DFT results

a-Al₀.₆₁Si₀.₃₉O₁.₆₉₅ by r2SCAN (remark: a learned potential made the glass) -> calculated bandgap with tail states 4.528 eV
W–Si metallic glass (80 at.% W and 20 at.% Si) by r2SCAN (remark: a learned potential made the glass) -> harmonic specific heat at 500 K 0.159 kJ/(kg K), harmonic specific heat at 600 K 0.160 kJ/(kg K)